| compound | space group | theory | remark | formation energy [eV per atom] |
|---|---|---|---|---|
| tetragonal VPt8 | I4/mmm | rSCAN | doubtful: it includes the strain energy of another functional's geometry | -0.29 |